Simulation summary

## intermetallic Ag2GaSn in P21/m
DFT (r2SCAN) results
Sn 5s orbital occupancy per atom: 1.6
barycentre of the filled part of the Sn 5s band referenced to the Fermi energy: -6.99 eV
Sn 5p orbital occupancy per atom: 2.7
barycentre of the filled part of the Sn 5p band referenced to the Fermi energy: -3.01 eV

## intermetallic La2Rh3Bi5 in Cmc21
r²SCAN+rVV10 results
La 5d orbital occupancy per atom: 2.2
barycentre of the filled part of the La 5d band referenced to the Fermi energy: -2.85 eV
La 4f orbital occupancy per atom: 0.2
barycentre of the filled part of the La 4f band referenced to the Fermi energy: -1.90 eV
Rh 4d orbital occupancy per atom: 8.5
barycentre of the filled part of the Rh 4d band referenced to the Fermi energy: -2.51 eV

## intermetallic Sc2ZrGa2 in P4/mbm
DFT (r2SCAN) results
Ga 4p orbital occupancy per atom: 2.6
barycentre of the filled part of the Ga 4p band referenced to the Fermi energy: -2.12 eV

## intermetallic ScHfRh2 in P4/mmm
DFT (r2SCAN) results
Sc 3d orbital occupancy per atom: 1.7
barycentre of the filled part of the Sc 3d band referenced to the Fermi energy: -2.97 eV
Hf 5d orbital occupancy per atom: 2.9
barycentre of the filled part of the Hf 5d band referenced to the Fermi energy: -3.27 eV
Rh 4d orbital occupancy per atom: 8.4
barycentre of the filled part of the Rh 4d band referenced to the Fermi energy: -3.28 eV

## intermetallic ScNiRh4In2 in P4/mmm
DFT (r2SCAN) results
Sc 3d orbital occupancy per atom: 1.8
barycentre of the filled part of the Sc 3d band referenced to the Fermi energy: -2.66 eV
Ni 3d orbital occupancy per atom: 8.6
barycentre of the filled part of the Ni 3d band referenced to the Fermi energy: -2.22 eV
Rh 4d orbital occupancy per atom: 8.4
barycentre of the filled part of the Rh 4d band referenced to the Fermi energy: -2.46 eV

## ScPd8Cu2 in C2/m
DFT (r2SCAN) results
Sc 3d orbital occupancy per atom: 1.6
barycentre of the filled part of the Sc 3d band referenced to the Fermi energy: -2.73 eV
Pd 4d orbital occupancy per atom: 9.4
barycentre of the filled part of the Pd 4d band referenced to the Fermi energy: -2.59 eV
Cu 3d orbital occupancy per atom: 9.8
barycentre of the filled part of the Cu 3d band referenced to the Fermi energy: -2.05 eV

## intermetallic TiVMnCo in P4mm
DFT (r2SCAN) results
Ti 3d orbital occupancy per atom: 3.0
barycentre of the filled part of the Ti 3d band referenced to the Fermi energy: -2.19 eV
V 3d orbital occupancy per atom: 3.9
barycentre of the filled part of the V 3d band referenced to the Fermi energy: -2.25 eV
Mn 3d orbital occupancy per atom: 6.0
barycentre of the filled part of the Mn 3d band referenced to the Fermi energy: -1.89 eV

## Ti2IrPt in Cmmm
DFT (r2SCAN) results
Ti 3d orbital occupancy per atom: 2.8
barycentre of the filled part of the Ti 3d band referenced to the Fermi energy: -2.34 eV
Ir 5d orbital occupancy per atom: 8.0
barycentre of the filled part of the Ir 5d band referenced to the Fermi energy: -3.24 eV
Pt 5d orbital occupancy per atom: 8.9
barycentre of the filled part of the Pt 5d band referenced to the Fermi energy: -4.36 eV

## intermetallic La5NiZn4 in P4/mmm
DFT (r2SCAN) results
Zn 3d orbital occupancy per atom: 9.9
barycentre of the filled part of the Zn 3d band referenced to the Fermi energy: -7.19 eV

## lanthanum gold silicide La2Au5Si3 in Ibam
DFT (r2SCAN) results
Si 3p orbital occupancy per atom: 3.1
barycentre of the filled part of the Si 3p band referenced to the Fermi energy: -3.56 eV

## La2Al17 in R-3m
DFT (r2SCAN) results
La 5d orbital occupancy per atom: 2.3
barycentre of the filled part of the La 5d band referenced to the Fermi energy: -2.54 eV
La 4f orbital occupancy per atom: 0.2
barycentre of the filled part of the La 4f band referenced to the Fermi energy: -1.18 eV
Al 3p orbital occupancy per atom: 2.0
barycentre of the filled part of the Al 3p band referenced to the Fermi energy: -4.08 eV

## barium bismuth oxide Ba3Bi2O6 in P-1
DFT (r2SCAN) results
Ba 5p orbital occupancy per atom: 5.9
centroid of the occupied Ba 5p PDOS (E_VBM = 0): -10.86 eV
Bi 6s orbital occupancy per atom: 1.5
centroid of the occupied Bi 6s PDOS (E_VBM = 0): -8.07 eV
Bi 6p orbital occupancy per atom: 1.7
centroid of the occupied Bi 6p PDOS (E_VBM = 0): -2.72 eV

## C16H14CoN8 in P21/c
r²SCAN+rVV10 results
H 1s orbital occupancy per atom: 0.7
centroid of the occupied H 1s PDOS (E_VBM = 0): -6.34 eV

## BaFe4InO7 in P21
r²SCAN+U results
In 5p orbital occupancy per atom: 0.7
centroid of the occupied In 5p PDOS (E_VBM = 0): -5.00 eV
O 2p orbital occupancy per atom: 5.2
centroid of the occupied O 2p PDOS (E_VBM = 0): -3.96 eV

## TaNbVRu in F-43m
DFT (r2SCAN) results
Ta 5d orbital occupancy per atom: 3.9
barycentre of the filled part of the Ta 5d band referenced to the Fermi energy: -2.46 eV
Nb 4d orbital occupancy per atom: 4.2
barycentre of the filled part of the Nb 4d band referenced to the Fermi energy: -2.48 eV
V 3d orbital occupancy per atom: 4.0
barycentre of the filled part of the V 3d band referenced to the Fermi energy: -1.37 eV

## Sc2FeIn8 in P4/mmm
DFT (r2SCAN) results
In 5p orbital occupancy per atom: 2.1
barycentre of the filled part of the In 5p band referenced to the Fermi energy: -3.56 eV

## ScCm2TaO7 in Imma
DFT (r2SCAN) results
Ta 5d orbital occupancy per atom: 2.3
centroid of the occupied Ta 5d PDOS (E_VBM = 0): -4.79 eV
O 2p orbital occupancy per atom: 4.9
centroid of the occupied O 2p PDOS (E_VBM = 0): -3.08 eV

## gold gallium chloride AuGaCl5 in C2/c
r²SCAN+rVV10 results
Au 5d orbital occupancy per atom: 9.3
barycentre of the filled part of the Au 5d band referenced to the Fermi energy: -3.76 eV
Ga 4s orbital occupancy per atom: 0.9
barycentre of the filled part of the Ga 4s band referenced to the Fermi energy: -9.38 eV
Ga 4p orbital occupancy per atom: 1.5
Cl 3p orbital occupancy per atom: 5.4

## lanthanum nickel ruthenium boride LaNiRuB2 in I-4m2
DFT (r2SCAN) results
Ru 4d orbital occupancy per atom: 7.2
barycentre of the filled part of the Ru 4d band referenced to the Fermi energy: -3.34 eV
B 2p orbital occupancy per atom: 2.4
barycentre of the filled part of the B 2p band referenced to the Fermi energy: -3.36 eV

## sodium protactinium chloride NaPa2Cl11 in Ibam
r²SCAN+rVV10 results
Pa 6d orbital occupancy per atom: 2.5
Pa 5f orbital occupancy per atom: 1.6
centroid of the occupied Pa 5f PDOS (E_VBM = 0): -1.13 eV
Cl 3p orbital occupancy per atom: 5.2
centroid of the occupied Cl 3p PDOS (E_VBM = 0): -1.36 eV

## SrPt2SnSi in P4/nmm
DFT (r2SCAN) results
Pt 5d orbital occupancy per atom: 9.1
barycentre of the filled part of the Pt 5d band referenced to the Fermi energy: -3.78 eV
Sn 5s orbital occupancy per atom: 1.5
barycentre of the filled part of the Sn 5s band referenced to the Fermi energy: -7.75 eV
Sn 5p orbital occupancy per atom: 2.9
barycentre of the filled part of the Sn 5p band referenced to the Fermi energy: -3.51 eV

## Bi2Cu5B4O14 in P-1
DFT (r2SCAN) results
Bi 6s orbital occupancy per atom: 1.7
centroid of the occupied Bi 6s PDOS (E_VBM = 0): -9.10 eV
Bi 6p orbital occupancy per atom: 1.4
centroid of the occupied Bi 6p PDOS (E_VBM = 0): -4.09 eV
Cu 3d orbital occupancy per atom: 9.2
centroid of the occupied Cu 3d PDOS (E_VBM = 0): -2.12 eV

## Na6O(AsO4)Cl in F-43m
DFT (r2SCAN) results
As 4s orbital occupancy per atom: 0.5
centroid of the occupied As 4s PDOS (E_VBM = 0): -8.83 eV
As 4p orbital occupancy per atom: 1.2
centroid of the occupied As 4p PDOS (E_VBM = 0): -5.33 eV
O 2p orbital occupancy per atom: 5.2
centroid of the occupied O 2p PDOS (E_VBM = 0): -2.45 eV

## intermetallic La2Ni3Al5 in Ibam
DFT (r2SCAN) results
Al 3p orbital occupancy per atom: 2.2
barycentre of the filled part of the Al 3p band referenced to the Fermi energy: -2.85 eV